Computed values

r2SCAN+rVV10 gives the reaction Zr-O + H2 → Zr-H + H-O of one molecule with one Zr-O bond in non-crystalline ZrO2 (in the pre-reaction complex at one representative 2.02 Å Zr–O bond, attacked Zr coordinated by 7 O, leaving O by 3 Zr at 107° and 145° to that bond) (remark: a learned potential made the glass) a Zr···O separation of the attacked centre and the leaving atom of 2.03 angstrom, a d(Zr–H) between the attacked atom and the attacking atom from the molecule of 2.68 angstrom, a distance d(H–H) between the molecule's attacking atom and the atom being transferred of 0.76 angstrom and a leaving O–transferred H separation of 2.58 angstrom.